DFT results

Within transition-state theory on PBEsol with r2SCAN+rVV10's prefactor, a single Pd adatom at an A step (with a square microfacet) of Os(0001) (remark: the same calculation in r2SCAN+rVV10 missed its lab check on barriers) is found to have a per-path rate constant for interlayer hopping down the step at 25 °C of 690 s⁻¹, a per-path rate constant for interlayer hopping down the step at 100 °C of 55000 s⁻¹, a per-path rate constant for interlayer hopping down the step at 250 °C of 8.2e+06 s⁻¹ and a per-path rate constant for interlayer hopping down the step at 400 °C of 1.3e+08 s⁻¹. Within transition-state theory on RPBE with r2SCAN+rVV10's prefactor, Zn adatom at a close-packed Mo(110) step (remark: the same calculation in r2SCAN+rVV10 missed its lab check on barriers) is found to have a per-path rate constant for interlayer hopping down the step at 25 °C of 5.6e+06 s⁻¹, a per-path rate constant for interlayer hopping down the step at 100 °C of 7.7e+07 s⁻¹, a per-path rate constant for interlayer hopping down the step at 250 °C of 1.5e+09 s⁻¹ and a per-path rate constant for interlayer hopping down the step at 400 °C of 8.2e+09 s⁻¹. one adsorbed rhodium atom at a step with a triangular microfacet (B type) on the (111) surface of aluminum was studied in transition-state theory on RPBE with r2SCAN+rVV10's prefactor (remark: the same calculation in r2SCAN+rVV10 missed its lab check on barriers; the adatom is metastable, as it's lower once it enters or rearranges the surface), where its per-path rate constant for interlayer hopping down the step at 25 °C equals 36000 s⁻¹, its per-path rate constant for interlayer hopping down the step at 100 °C equals 1.4e+06 s⁻¹, its per-path rate constant for interlayer hopping down the step at 250 °C equals 9.1e+07 s⁻¹ and its per-path rate constant for interlayer hopping down the step at 400 °C equals 9.2e+08 s⁻¹. Within transition-state theory on RPBE with PBEsol's prefactor, one adsorbed tin atom at a step with a triangular microfacet (B type) on the (0001) surface of titanium (remark: the same calculation in r2SCAN+rVV10 missed its lab check on barriers; the adatom is metastable, as it's lower once it enters or rearranges the surface) is found to have a per-path rate constant for interlayer hopping down the step at 25 °C of 5.2e-07 s⁻¹, a per-path rate constant for interlayer hopping down the step at 100 °C of 0.0024 s⁻¹, a per-path rate constant for interlayer hopping down the step at 250 °C of 38 s⁻¹ and a per-path rate constant for interlayer hopping down the step at 400 °C of 7900 s⁻¹. Ru adatom at a close-packed Au(100) step was studied in transition-state theory on PBEsol with r2SCAN+rVV10's prefactor (remark: the same calculation in r2SCAN+rVV10 missed its lab check on barriers; the adatom is metastable, as it's lower once it enters or rearranges the surface), where its per-path rate constant for interlayer hopping down the step at 25 °C equals 4.9e-15 s⁻¹, its per-path rate constant for interlayer hopping down the step at 100 °C equals 1.3e-09 s⁻¹, its per-path rate constant for interlayer hopping down the step at 250 °C equals 0.0020 s⁻¹ and its per-path rate constant for interlayer hopping down the step at 400 °C equals 5.3 s⁻¹. Within transition-state theory on r2SCAN+rVV10 with PBEsol's prefactor, an isolated Ru adatom at the A-type step (square microfacet) of Pd(111) (remark: this method missed its lab check on barriers; the adatom is metastable, as it's lower once it enters or rearranges the surface; the slab's magnetism may be an artefact) is found to have a per-path rate constant for interlayer hopping down the step at 25 °C of 0.70 s⁻¹, a per-path rate constant for interlayer hopping down the step at 100 °C of 230 s⁻¹, a per-path rate constant for interlayer hopping down the step at 250 °C of 170000 s⁻¹ and a per-path rate constant for interlayer hopping down the step at 400 °C of 6.6e+06 s⁻¹. a single Zn adatom at a B step (with a triangular microfacet) of Cu(111) was studied in transition-state theory on RPBE with r2SCAN+rVV10's prefactor (remark: the same calculation in r2SCAN+rVV10 missed its lab check on barriers; only a scale, as the barrier is under 3 kT), where its per-path rate constant for interlayer hopping down the step at 400 °C equals 1.7e+11 s⁻¹. Within transition-state theory on PBEsol, an isolated Sn adatom at the A-type step (square microfacet) of Rh(111) (remark: the same calculation in r2SCAN+rVV10 missed its lab check on barriers) is found to have a per-path rate constant for interlayer hopping down the step at 25 °C of 20000 s⁻¹, a per-path rate constant for interlayer hopping down the step at 100 °C of 750000 s⁻¹, a per-path rate constant for interlayer hopping down the step at 250 °C of 4.7e+07 s⁻¹ and a per-path rate constant for interlayer hopping down the step at 400 °C of 4.7e+08 s⁻¹. an isolated Cr adatom at the A-type step (square microfacet) of Pt(111) was studied in transition-state theory on r2SCAN+rVV10 with PBEsol's prefactor (remark: this method missed its lab check on barriers; the slab's magnetism may be an artefact), where its per-path rate constant for interlayer hopping down the step at 25 °C equals 120000 s⁻¹, its per-path rate constant for interlayer hopping down the step at 100 °C equals 3.6e+06 s⁻¹, its per-path rate constant for interlayer hopping down the step at 250 °C equals 1.7e+08 s⁻¹ and its per-path rate constant for interlayer hopping down the step at 400 °C equals 1.5e+09 s⁻¹. a single Ti adatom at a B step (with a triangular microfacet) of Ir(111) was studied in transition-state theory on RPBE with r2SCAN+rVV10's prefactor (remark: the same calculation in r2SCAN+rVV10 missed its lab check on barriers), where its per-path rate constant for interlayer hopping down the step at 25 °C equals 200 s⁻¹, its per-path rate constant for interlayer hopping down the step at 100 °C equals 23000 s⁻¹, its per-path rate constant for interlayer hopping down the step at 250 °C equals 4.9e+06 s⁻¹ and its per-path rate constant for interlayer hopping down the step at 400 °C equals 9.7e+07 s⁻¹. a single W adatom at an A step (with a square microfacet) of Re(0001) was studied in transition-state theory on RPBE with r2SCAN+rVV10's prefactor (remark: the same calculation in r2SCAN+rVV10 missed its lab check on barriers), where its per-path rate constant for interlayer hopping down the step at 25 °C equals 4.2e-11 s⁻¹, its per-path rate constant for interlayer hopping down the step at 100 °C equals 1.7e-06 s⁻¹, its per-path rate constant for interlayer hopping down the step at 250 °C equals 0.29 s⁻¹ and its per-path rate constant for interlayer hopping down the step at 400 °C equals 230 s⁻¹. Within transition-state theory on r2SCAN+rVV10, Ru adatom at a close-packed Ag(100) step (remark: this method missed its lab check on barriers; the adatom is metastable, as it's lower once it enters or rearranges the surface) is found to have a per-path rate constant for interlayer hopping down the step at 25 °C of 1.6e-06 s⁻¹, a per-path rate constant for interlayer hopping down the step at 100 °C of 0.0080 s⁻¹, a per-path rate constant for interlayer hopping down the step at 250 °C of 130 s⁻¹ and a per-path rate constant for interlayer hopping down the step at 400 °C of 29000 s⁻¹.